DFT results

Q: What does MACE-MPA-0 (machine-learned potential) give for Ag4SiGeS6 (space group Cm)?
A: The lowest optical-branch frequency at the BZ center (negative for an imaginary mode) is 21.70 cm⁻¹.

Q: What does HSE12s give for In2Sr3O5Se (space group P4/mmm)?
A: The lowest optical-branch frequency at the BZ center (negative for an imaginary mode) is -83.89 cm⁻¹.